First-principles data

otherwise H-covered Si(001)-2×1 with rebonded SB steps, reaction H2O(g) → OH* + H* (dissociative adsorption) at the two atoms of the upper terrace's last dimer (bare Si and bare Si), 4.73 nm² cell
functional: r²SCAN+rVV10
d(O-Si) of the new bond, product: 1.66 Å
d(H-Si) of the new bond, product: 1.49 Å

tetragonal PbTiO3 (space group P4mm), Na on Pb's site, in the growth that favours it most, with chemical potentials relative to the elements of -2.38 eV for Na and -1.43 eV for Pb
functional: r²SCAN with HSE06 band edges
remark: not checked against measurements
defect formation energy at the valence band maximum (q = -1): 1.31 eV
formation energy with the Fermi level at midgap: -0.21 eV

gallium zinc oxide (amorphous, 1 Ga per 2 Zn), Zn atom (bonded to 4 O; 3.48 Å from the defect) at an O vacancy (charge +2; the missing O was bonded to 2 Ga and 2 Zn; nearest metals Zn at 1.6 Å, Zn at 2.1 Å, Ga at 2.4 Å, Ga at 2.9 Å and Zn at 3.1 Å)
functional: DFT (r2SCAN)
remark: not checked against measurements; a learned potential made the glass; includes a lasting rearrangement of the glass; without the cell's charged background, about 0.2 eV higher per unit of positive charge; with the core hole its sign may differ
initial-state Zn 1s core-level binding energy shift relative to the Zn average in the defect-free film: 0.34 eV
Zn 1s binding energy shift in the initial-state approximation, relative to the same atom without the defect: 0.20 eV

a-SiBCN (8 at.% H, Si28B24N54C8H10 supercell), reaction B-C + NH3 → B-NH2 + H-C of one molecule with one B-C bond, for a single site chosen for its low-energy transition state, bond length 1.72 Å, the B under attack bound to 1 N and 2 C and the departing C to 4 B, B–C–B angles to the bond 87°, 109° and 119°
functional: r²SCAN+rVV10
remark: the glass is a bond-switching model; this glass's gap and easiest reactions may be those of defects
ZPVE contribution to the reactant-complex energy (w.r.t. the infinitely separated molecule and glass): 0.17 eV
zero-point vibrational energy (ZPVE) correction to the saddle-point energy relative to the free molecule and the gas-free glass: 0.05 eV
zero-point vibrational energy correction to the reaction energy (isolated molecule and bare glass as reactants): 0.14 eV

a-SiO2 with a surface OH coverage of 4.1 per nm², (cyclopentadienyl)tris(dimethylamido)hafnium adsorbed on a full inhibitor layer of butylphosphonic acid (bound by BuPO3H2 + OH* → PC4H10O3* + H2O; 3.4 per nm²), less one molecule per cell,, slab cell with a surface area of 1.45 nm²
functional: r²SCAN+rVV10
remark: one patch of a glass that a learned potential made; the slab has a lower form
closest approach of the molecule's Hf to any inhibitor H atom: 3.37 Å
vertical position of the precursor's Hf atom relative to the topmost non-hydrogen atom of the unperturbed layer, positive above: -1.2 Å
sum of the Bader net atomic charges over the adsorbed molecule: 0.04 e

clean W(110) surface, F atom (bonded to Si, and to W of the surface; F-Si 1.84 Å, F-surface W 2.12 Å; one of 2 alike) of intact adsorbed SiF4, surface concentration Γ = 0.88 nm⁻²
functional: r²SCAN+rVV10
remark: partly dissociated, with a bond stretched by over 18%; at best metastable, as a reacted form is lower
height relative to the topmost heavy atom of the surface before adsorption: 2.2 Å

gas-phase reaction Si(CH3)3(N(C(CH3)(NCH3))(CH3)) → Si(CH3)3(N(C(CH3)(N))(CH3)) + CH3
functional: r²SCAN+rVV10//PBE0-D3(BJ)
Δ_rH(298 K): 290.7 kJ/mol

low-density amorphous structure of InGaZnO4 at 4.75 grams per cubic centimetre, O atom (of a hydroxyl; neighbours Zn at 1.96 Å (which has 4 O), In at 2.22 Å (5 O); H at 0.963 Å; 0.96 Å from the defect) at interstitial H (charge -1; as a hydroxyl; nearest metals Zn at 2.4 Å, In at 2.7 Å, Ga at 3.0 Å, Zn at 3.4 Å and Zn at 4.0 Å)
functional: LAK ΔSCF on r²SCAN geometries
remark: a learned potential made the glass; metals trap two of the electrons, and in HSE06 such forms are almost never as stable as charge +1; includes a lasting rearrangement of the glass; without the cell's charged background, about 0.2 eV higher per unit of positive charge
E_B(O 1s) − ⟨E_B(O 1s, defect-free film)⟩: 1.50 eV

CH3N adsorbed on Ru(10-15)
functional: rev-vdW-DF2
minimum bond length from adsorbed-species nitrogen to surface ruthenium: 2.03 Å
d_C–H of the adsorbed species: 1.10 Å
d_C–N of the adsorbed species: 1.45 Å

the reaction Ir(Me-amd)(CO)2* + H* → Ir(CO)2* + HMe-amd* on Si-terminated IrSi(011) (axes b < a < c), HMe-amd: N,N'-dimethylacetamidine, Me-amd: N,N'-dimethylacetamidinate
functional: harmonic transition-state theory on optB88-vdW//rev-vdW-DF2
remark: the same calculation in rev-vdW-DF2 missed its lab check on barriers
log₁₀(k_1/s⁻¹), forward step, per site with θ = 1 for each adsorbed reactant, T = 200 °C: 7.8
log₁₀(k_1/s⁻¹), forward step, per site with θ = 1 for each adsorbed reactant, T = 300 °C: 8.6
log₁₀(k_1/s⁻¹), forward step, per site with θ = 1 for each adsorbed reactant, T = 400 °C: 9.2
log10 of the site-normalized backward rate constant in s⁻¹ at unit coverages, 300 °C: 1.4

short-circuited Ir/BaTiO3/Ir heterostructure (tetragonal P4mm film, all layers (001)-oriented), 16 cation planes thick, ending in TiO2 below and BaO above, fcc Ir strained to fit the film, abrupt single-domain model, polarized toward the top interface
functional: r²SCAN+rVV10
remark: not checked against measurements
out-of-plane polarization at the film center normalized to the bulk value: 113 %

3C-SiC (space group F-43m), Be incorporated on the Si sublattice (Be(Si))
functional: hybrid DFT (HSE06)
remark: may be too deep
(0/-) CTL above the VBM: 0.45 eV
(0/-) CTL below the CBM: 1.78 eV
(-/2-) CTL above the VBM: 1.24 eV
(-/2-) CTL below the CBM: 0.99 eV
experiment: SiC (6H, P63mc): defect level above the valence band 0.6 eV (for Be, acceptor), defect level above the valence band 0.6 eV (for Be, acceptor, second level, thermal ionisation); SiC (phase not stated): defect level above the valence band 0.42 eV (8e+16 carriers per cm³, for Be, 100 to 400 K, acceptor, electrical measurements), defect level above the valence band 0.6 eV (for Be, Hall mobility, acceptor, one of two levels of double acceptor, simplified analysis, Hall measurements)

loss of one N atom from adsorbed HCN to the Ni/Si-terminated NiSi(111) surface, leaving CH* and N*
functional: harmonic transition-state theory on RPBE//rev-vdW-DF2
200 °C forward rate constant, log10(k/s⁻¹): -1.4
300 °C forward rate constant, log10(k/s⁻¹): 1.2
400 °C forward rate constant, log10(k/s⁻¹): 3.0
log10 of the site-normalized backward rate constant in s⁻¹ at unit coverages, 300 °C: 0.2
log10 γ at 300 °C, γ = reaction probability per gas-surface collision: -5.1

In-Ga-Zn oxide (amorphous, 10:1:1 metal atomic ratio), O atom (bonded to 4 In at 2.10 to 2.29 Å), melt-quench model no. 2, without defects
functional: HSE06 on r²SCAN geometries
remark: such values missed their lab check; a learned potential made the glass
¹⁷O C_Q: -2.13 MHz

gas-phase dissociative electron attachment e⁻ + ZrCpBr3 → ZrCpBr2⁻ + Br
functional: PBE0-D3(BJ)//ωB97X-D3(BJ)
remark: not checked against measurements; a ground state's spin is unsure
reaction threshold energy from thermochemistry at 0 K: 2.88 eV

clean Cu(100) surface, N atom (in C2H6N; bonded to 2 C, and to 2 Cu of the surface) of the adsorbed product of the step SiMe3(NMe2) → SiMe3* + NMe2*, surface concentration Γ = 0.99 nm⁻²
functional: PBEsol ΔSCF on r²SCAN+rVV10 geometries
remark: its lab check passed, but had no case like this; the product may have lower forms
N 1s binding energy (referenced to the Fermi level, calibrated to one measured line): 397.95 eV

gaseous [In(NEtMe)3]2
functional: PBE0-D3(BJ)
closest In-N separation between the central atom and its ligands: 2.038 Å
longest indium-nitrogen distance from centre to ligand: 2.252 Å
IAO net atomic charge on the central indium atom: 0.97 e
QTAIM atomic charge q(In) at the central atom: 1.64 e
spacing between the two central atoms: 3.236 Å

cubic SrTiO3, Mo incorporated on the Ti sublattice (Mo(Ti)), μ_i = μ_i(pure element) for every species
functional: hybrid DFT (HSE06)
remark: a hybrid suits this metal reservoir poorly; not checked against measurements
formation energy with the Fermi level at midgap: 2.30 eV
energetically most favorable charge state, Fermi level halfway between VBM and CBM: 2 e
defect formation energy at the valence band maximum (q = +2): -1.03 eV
defect formation energy at the valence band maximum (q = +1): 1.46 eV
defect formation energy at the valence band maximum (q = 0): 4.18 eV
defect formation energy at the valence band maximum (q = -1): 7.05 eV

In2O3 with an amorphous structure, O atom (bonded to 3 In; 2.93 Å from the defect) at an O vacancy holding one H (charge +1; as H on metal; the missing O was bonded to 4 In; nearest metals In at 2.2 Å, In at 2.2 Å, In at 2.4 Å, In at 2.6 Å and In at 3.6 Å)
functional: HSE06 on r²SCAN geometries
remark: such values missed their lab check; a learned potential made the glass; includes a lasting rearrangement of the glass
¹⁷O C_Q: 4.39 MHz

Al-terminated CsCl-type NiAl(100) roughened by a two-layer-high mound of about one monolayer of its own atoms, in-plane cell area 131 Å²
functional: DFT (r2SCAN)
remark: not checked against measurements
fraction of reflected electrons with conserved in-plane wavevector: 0.19
interband reflection probability of electrons: 0.19

AlCl3 adsorbed on freestanding graphene, molecular adsorbate, areal density 0.77 nm⁻²
functional: r²SCAN+rVV10
Bader net charge on the adsorbed molecule or its fragments: -0.03 e
ΔΦ_ads: 0.56 eV

(CH3)3CNH2 adsorbed on Mo/Si-terminated tetragonal MoSi2(110)
functional: rev-vdW-DF2
minimum bond length from adsorbed-species nitrogen to surface molybdenum: 2.38 Å
d_max(C-C) within the adsorbate: 1.54 Å
d_C–N of the adsorbed species: 1.51 Å

SiO2/Si0.75Ge0.25(001) strained to Si, O atom (bonded to 2 Si at 1.61 Å with an angle of 158°; 3.4 Å from the defect's centre; 2.2 Å into the amorphous SiO2 from the interface) at interstitial H (charge +1; 4.5 Å into the amorphous SiO2 from the interface) in a stack
functional: r²SCAN ΔSCF on HSE06 geometries
remark: atoms' shifts narrowly missed their lab check; one small model of the interface; the alloy is an ordered stand-in
ΔBE(O 1s) vs. the interior mean of defect-free amorphous SiO2: 0.50 eV

RuAl (space group Pm-3m), compressed along the [100] axis, cell otherwise free to relax
functional: DFT (r2SCAN)
strain energy at 12% compressive strain: 212.7 meV atom⁻¹
strain energy at 14% compressive strain: 310.3 meV atom⁻¹
strain energy at 16% compressive strain: 431.7 meV atom⁻¹